First-principles data

1. gas-phase reaction TeCl(NiPr2) → TeCl + NiPr2: a collision-limit estimate on r2SCAN-D4//PBE0-D3(BJ) (remark: not checked against measurements; spin-orbit coupling is treated only roughly) log10 of the upper limit to the high-pressure-limit rate constant (s⁻¹) at 200 °C -0.5, log10 of the upper limit to the high-pressure-limit rate constant (s⁻¹) at 300 °C 2.9, log10 of the upper limit to the high-pressure-limit rate constant (s⁻¹) at 400 °C 5.2